Computed values

formula	symmetry	system	method	result
Al₄Ga₁₂AsN₁₃P₂	Pm	close dopant pair	DFT (r2SCAN)	density of states within about 0.4 eV of the Fermi level 0.038 states/eV per atom; interaction energy of the pair (negative for attraction) -0.373 eV
Fe2Se2S	C2	-	DFT (r2SCAN)	density of states within about 0.4 eV of the Fermi level 0.746 states/eV per atom; energy of mixing from Fe2Se3 and Fe2S3 in the R-3c structure 15.04 meV/atom
Pt3Cu2Al10	I4/mmm	neutral Al vacancy (next to 6 Al, 2 Cu and 2 Pt), 30-atom cell	r2SCAN+SOC	density of states within about 0.4 eV of the Fermi level 0.353 states/eV per atom
titanium aluminum carbide 312	P6₃/mmc	Sn_Ti defect (3-fold site), 1 out of 24	DFT (r2SCAN)	density of states within about 0.4 eV of the Fermi level 0.296 states/eV per atom
Cu₈Ni₄Sr	I4/mmm	-	optB88-vdW	density of states within about 0.4 eV of the Fermi level 0.623 states/eV per atom
Zn₄LaMg₂	I4/mmm	-	r2SCAN+rVV10	density of states within about 0.4 eV of the Fermi level 0.422 states/eV per atom
Ag2GaAl6	C2/m	neutral C interstitial, 27-atom cell	r2SCAN+SOC	density of states within about 0.4 eV of the Fermi level 0.339 states/eV per atom
Zr₄SiC₂	P2₁/m	-	MS-B86bl	density of states within about 0.4 eV of the Fermi level 0.474 states/eV per atom
Pb₃Zr₅	P6₃/mcm	-	DFT (r2SCAN)	density of states within about 0.4 eV of the Fermi level 0.641 states/eV per atom
NiAs-type SnPt	-	-	r2SCAN+rVV10	density of states within about 0.4 eV of the Fermi level 0.345 states/eV per atom
Al₂AgY	C2/m	neutral V_Al defect, cell size N_atoms = 36	DFT (PBEsol)	density of states within about 0.4 eV of the Fermi level 0.552 states/eV per atom
RuTiBa₂O₆	Fm-3m	-	DFT (r2SCAN)	density of states within about 0.4 eV of the Fermi level 0.552 states/eV per atom